palmierite-type Ba3Nb2O8 [R-3m], Ce substituting for Nb, 1 in 4; hybrid DFT (HSE06) (remark: doubtful: the run may have ended in a false, metastable or unconverged electronic or spin state); calculated widest gap near the Fermi level 3.002 eV; calculated gap between filled and empty levels 0.000 eV